Simulation summary

Crystal & Symmetry & Method & Remark & Result \\
\hline
Tb2Mg3Si3O12 & I41/acd, no. 142 & r2SCAN & 4f moments left out & net magnetic moment 0.00 μB/atom \\
Heusler Pd2HfSn & Fm-3m, no. 225 & r2SCAN & - & volume 17.6 Å³/atom \\
K2Pd3Te4 & Fmmm, no. 69 & r2SCAN+rVV10 & - & hole mass in the heaviest direction 0.91 mₑ; holes' distance to the next band at their edge 0.85 eV; electrons' least distance to the next band, among the states near their edge 1.05 eV; holes' least distance to the next band, among the states near their edge 0.65 eV; mean mass of the heavier carrier 0.64 mₑ \\
Ba2NiWO6 & Fm-3m, no. 225 & derived from harmonic phonons (r2SCAN+U, with PBE+U's Born charges) & - & harmonic heat capacity per volume at 298 K by r2SCAN+U 2.52 MJ/(m³·K) \\
Bi3Se2S2Cl & C2/m, no. 12 & HSE06 & - & calculated band gap 1.07 eV \\
TlAsO3 & R-3 & r2SCAN+rVV10 & - & hole mass in the heaviest direction 0.90 mₑ; holes' distance to the next band at their edge 1.98 eV; electrons' least distance to the next band, among the states near their edge 1.14 eV; holes' least distance to the next band, among the states near their edge 1.83 eV \\
PdZnAs & F-43m, no. 216 & r2SCAN & - & net magnetic moment 0.00 μB/atom \\
Hg6(PF6)Te4F3 & R3, no. 146 & DD-r2SCANH with spin-orbit coupling & - & excess of the least direct gap over the band gap by DD-r2SCANH 0.00 eV \\